Task: estimate the r2SCAN+U result for YAl(BO3)2 (R-3).
Answer: magnetic moment 0.00 μB per atom

Q: What does r2SCAN+U give for Sr3NiO5 (P4/mmm)?
A: The magnetic moment is 0.00 μB per atom.